Simulation summary

When gaseous ScCp2 (name: bis(cyclopentadienyl)scandium) is calculated with r2SCAN-D4//ωB97X-D3(BJ) (remark: not checked against measurements; a ground state's spin is unsure; more diffuse functions might bind the anion more; the ion is at best metastable), the AEA is 0.22 eV and the anion VDE is 0.32 eV.
We ran ωB97M-V//ωB97X-D3(BJ) on gaseous Co(CO)2(NCMe) (name: (acetonitrile)dicarbonylcobalt) (remark: not checked against measurements) and found that its AEA is 0.22 eV.